{"formula": "MgPbSnTe4Zn", "sg": "P2/m", "xc": "r2SCAN", "E_f [eV per atom]": -0.46}
{"formula": "Al3Pd5", "sg": "Cmmm", "xc": "PBEsol", "remark": "without LO-TO splitting", "highest optical phonon frequency at Γ [cm^-1]": 362}
{"formula": "GeMg2Mn2Si", "sg": "Imma", "xc": "r2SCAN", "remark": "not the ground state", "average distance from Ge to its 4 nearest neighbors [Å]": 2.550}
{"formula": "AuKO2", "sg": "C2/m", "xc": "HSE06", "E_f [eV per atom]": -0.75}
{"formula": "GeHf3O8", "sg": "P2/m", "xc": "TM", "mean atomic volume [Å³/atom]": 11.7}
{"formula": "Ag2Cu3", "sg": "C2/m", "case": "lattice parameters set to Pd2Cu3 values", "xc": "PBEsol", "calculated E_gap [eV]": 0.00}
{"formula": "GeLa2Ru2Si", "sg": "P4mm", "case": "under 6 GPa", "xc": "PBEsol", "calculated E_gap [eV]": 0.00}
{"formula": "TaNbC2", "sg": "P-6m2", "xc": "HISS", "calculated E_gap [eV]": 0.00}
{"formula": "CdHg2ZnTe4", "sg": "P-4m2", "case": "-2% biaxial strain in the (110) plane", "xc": "Stillinger-Weber (force field)", "lowest optical phonon frequency at Γ (imaginary shown as negative) [cm^-1]": 37.32}
{"formula": "TaTiW4Mo2", "sg": "P-4m2", "xc": "PBEsol", "lowest optical phonon frequency at Γ (imaginary shown as negative) [cm^-1]": 123.5, "ab-plane electron-phonon resistivity at 300 K [μΩ cm]": 4.753, "ρ_c (phonon-limited, 300 K) [μΩ cm]": 4.727, "electron-phonon coupling strength λ": 0.218, "mean free path l_e of conduction electrons at 300 K [nm]": 18.11}
{"formula": "orthorhombic InO4V", "xc": "WC", "remark": "doubtful: it includes the strain energy of another functional's geometry", "E_f [eV per atom]": -2.08}
{"formula": "Au2Bi2O2SSe", "sg": "P4mm", "xc": "HSE06", "calculated minimum direct energy gap [eV]": 1.280}